| Crystal | Space group | Case | Functional | Remark | Result |
|---|---|---|---|---|---|
| (2×1)-reconstructed Si(001) slab with the remaining surface sites capped by Cl atoms | - | reaction AlCl3(g) → AlCl2* + Cl* (dissociative adsorption) at the two atoms of one dimer (bare Si and bare Si), cell area 2.36 nm² | r2SCAN+rVV10 | so low a frequency is only rough | lower bound on the transition state's imaginary frequency 62 cm-1 |
| CH₃Br adsorbate on TaSi₂(101̄2), Si-terminated | - | - | rev-vdW-DF2 | - | zero-point energy change on adsorption 0.02 eV; net Bader charge on the adsorbate 0.00 e; work function change on adsorption (one adsorbate per 1.53 nm²) -0.52 eV; highest harmonic wavenumber of the adsorbate 3104 cm-1 |
| Si1 Ti1 | Pnma, no. 62 | C_{Si} | r2SCAN | not checked against measurements | formation energy relative to that of C's most stable site (extreme Ti-rich limit, where a native defect costs no energy) 0.00 eV; formation energy relative to that of C's most stable site (extreme Si-rich limit, where a native defect costs no energy) 1.78 eV; formation energy relative to that of C's most stable site (chemical potentials midway between their two extremes) 0.03 eV |
| H₃PO₄-promoted aqueous-phase hydrolysis of the Si-O linkage in the Si(OSiH₃)(OH)F-OSiH₃ cluster representing SiO₂ | - | explicit solvation by 3 further H2O, 1 mol dm⁻³ etchant, by an associative mechanism | ωB97M-V/C-PCM//B3LYP-D4 | this method missed its lab check | Gibbs energy barrier at 25 °C (largest rise from the reactants or any minimum reached first) 70.5 kJ/mol; log10 of the Eyring rate per bond in s⁻¹ (25 °C, 1 mol/L of etchant) 0.4 |
| Mo substituting for Si at the coincidence interface of tetragonal MoSi2(110) with Ti(0001) | - | substituting on the most open Si site, one antisite atom per 0.71 nm², matched at 4:9 surface cells, rotated by 0.1°, Ti strained by 2.8% and 2.5% | r2SCAN | not checked against measurements; an idealized interface, with no sites tried inside the Ti; an atom of the other material was displaced; the antisite atom relaxes over 1 Å off that site | segregation energy from a substitutional site in bulk MoSi2 (negative if bound) -2.68 eV |
| β-Si₃N₄(0001) surface terminated with 6.0 NH₂ and 6.0 NH per nm² | - | band of the N-H stretch of weakly hydrogen-bonded NH2 bonded to Hf and Si (the higher in wavenumber of 2 such; one mode per cell) at the reacting site after the step N-HfCl3* + NH3 → N-HfCl2(NH2)* + HCl (earlier: HfCl4 binds at N-H and loses Cl as HCl), 1.5 nm² surface cell | rev-vdW-DF2 | such values missed their lab check in r2SCAN+rVV10; the product may have lower forms | harmonic wavenumber 3407 cm-1 |
| rhombohedral Sb₂Te₃ | - | Ge_{Sb} | HSE06 + a hydrogenic model with r2SCAN's band mass | an unsure finite-size correction; spin-orbit coupling matters here, and is left out; this method missed its lab check | transition level above valence band (0/-1) 0.00 eV; transition level below conduction band (0/-1) 0.43 eV |
| perovskite LaLuO3 | - | (001) film at -3% biaxial strain, space group P21/m, pseudocubic axes a ≤ b | LDA | not checked against measurements | lattice constant a 3.981 Å; lattice constant b 3.981 Å; lattice constant c 4.221 Å; volume per formula unit 66.89 Å³; mean bond angle at the anions that join octahedra 142.3 degrees; largest deviation of a cell angle from 90° 1.6 degrees |